Simulation summary

We ran Stillinger-Weber (force field) on Hg₄ZnTe₅ (I4̄m2, #119) (remark: without LO-TO splitting) and found that its highest optical phonon frequency at Γ is 256 1/cm.